DFT results

r2SCAN meta-GGA predicts that a single F-for-O substitution in amorphous-phase InGaZnO4 (charge -1, as a fluoride ion, with two electrons trapped near it, with F bonded to Ga at 2.21 Å, In at 2.22 Å, Zn at 2.29 Å) (remark: a learned potential made the glass; in a larger cell the conduction band may take its electrons; a lower form of another sort isn't counted) has a maximum harmonic wavenumber ν̃_max of the defect atoms, host held fixed of 312 1/cm and an atoms-in-molecules (AIM) charge on that fluorine atom of -0.82 e. r2SCAN meta-GGA gives Cl interstitial in amorphous In-Ga-Zn-O (In:Ga:Zn = 3:1:1) (charge -1, as a chloride ion, with Cl bonded to Ga at 2.35 Å, Ga at 2.68 Å) (remark: a learned potential made the glass) a maximum harmonic wavenumber ν̃_max of the defect atoms, host held fixed of 307 1/cm and an atoms-in-molecules (AIM) charge on that chlorine atom of -0.69 e. r2SCAN meta-GGA predicts that F interstitial in amorphous In-Zn-O (In:Zn = 2:1) (charge -1, as a fluoride ion, with F bonded to Zn at 2.04 Å, In at 2.25 Å, Zn at 2.26 Å) (remark: a learned potential made the glass) has a maximum harmonic wavenumber ν̃_max of the defect atoms, host held fixed of 333 1/cm and an atoms-in-molecules (AIM) charge on that fluorine atom of -0.80 e. r2SCAN meta-GGA predicts that nitrogen substituting for oxygen in amorphous indium gallium zinc oxide (In:Ga:Zn = 2:1:1) (charge -1, as a nitride ion, with N bonded to Zn at 1.90 Å, Zn at 1.92 Å, In at 2.11 Å, In at 2.14 Å) (remark: a learned potential made the glass) has a maximum harmonic wavenumber ν̃_max of the defect atoms, host held fixed of 660 1/cm and an atoms-in-molecules (AIM) charge on that nitrogen atom of -1.49 e. r2SCAN meta-GGA gives fluorine substituting for oxygen in amorphous indium gallium zinc oxide (In:Ga:Zn = 3:2:1) (charge +1, as a fluoride ion, with F bonded to Ga at 1.93 Å, Zn at 1.97 Å, In at 2.40 Å) (remark: a learned potential made the glass) a maximum harmonic wavenumber ν̃_max of the defect atoms, host held fixed of 433 1/cm and an atoms-in-molecules (AIM) charge on that fluorine atom of -0.79 e. r2SCAN meta-GGA gives O interstitial in amorphous In-Ga-Zn-O (In:Ga:Zn = 1:3:6) (charge -2, as an oxide ion, with O bonded to Ga at 1.88 Å, Zn at 1.96 Å, Zn at 2.11 Å, Zn at 2.15 Å) (remark: a learned potential made the glass) a maximum harmonic wavenumber ν̃_max of the defect atoms, host held fixed of 569 1/cm and an atoms-in-molecules (AIM) charge on that oxygen atom of -1.31 e. r2SCAN meta-GGA predicts that the N dopant at the O site of amorphous Ga-Zn-O with cation ratio Ga:Zn = 1:1 (charge -1, as a nitride ion, with N bonded to Zn at 1.79 Å, Ga at 1.83 Å, Ga at 1.86 Å) (remark: a learned potential made the glass) has a maximum harmonic wavenumber ν̃_max of the defect atoms, host held fixed of 801 1/cm and an atoms-in-molecules (AIM) charge on that nitrogen atom of -1.54 e. r2SCAN meta-GGA predicts that the Cl dopant at the O site of amorphous In-Zn-O with cation ratio In:Zn = 1:2 (charge -1, as a chloride ion, with two electrons trapped near it, with Cl bonded to Zn at 2.27 Å, Zn at 2.64 Å, Zn at 2.85 Å) (remark: a learned potential made the glass; the ion has left its site, so it's more like an interstitial near a neutral vacancy; in a larger cell the conduction band may take its electrons) has a maximum harmonic wavenumber ν̃_max of the defect atoms, host held fixed of 233 1/cm and an atoms-in-molecules (AIM) charge on that chlorine atom of -0.66 e.